Simulation summary

Formula, Space group, System, Functional, Remark, Result, measured
Cu4TiTe3S, Cm, -, GGA-PBEsol, doubtful, mean clamped-ion dielectric constant 13.10; isotropically averaged refractive index n(λ → ∞) 3.620, -
chalcopyrite ZnSiP2, I-42d, at 2.5 GPa, GGA-PBEsol, doubtful, mean clamped-ion dielectric constant 10.79; isotropically averaged refractive index n(λ → ∞) 3.286, "ZnSiP2 (I-42d) at ambient pressure: electronic permittivity = 9.68 (along c, 300 K, infrared reflectivity), refractive index = 3.06 (at 900 nm, in the basal plane, 300 K)"
CsKNa2C4, Pmm2, -, GGA-PBEsol, -, mean clamped-ion dielectric constant 2.959; isotropically averaged refractive index n(λ → ∞) 1.720, -
KAgCaSeS, "P1̄, No. 2", -, r2SCAN+D3(BJ), -, mean clamped-ion dielectric constant 3.989; isotropically averaged refractive index n(λ → ∞) 1.997, -
ZnSiAsP, "I2₁2₁2₁, No. 24", -, GGA-PBEsol, doubtful, mean clamped-ion dielectric constant 11.80; isotropically averaged refractive index n(λ → ∞) 3.436, -
NaTlSe₂S, "Cm, No. 8", -, GGA-PBEsol, doubtful, mean clamped-ion dielectric constant 11.79; isotropically averaged refractive index n(λ → ∞) 3.434, -
InAl3P2As2, R3m, at 2 GPa, r2SCAN+D3(BJ), -, mean clamped-ion dielectric constant 8.208; isotropically averaged refractive index n(λ → ∞) 2.865; birefringence n∥ − n⊥ relative to the optic axis 0.027, -
PbHg2MgTe2S2, C2, -, GGA-PBEsol, doubtful, mean clamped-ion dielectric constant 9.432; isotropically averaged refractive index n(λ → ∞) 3.071, -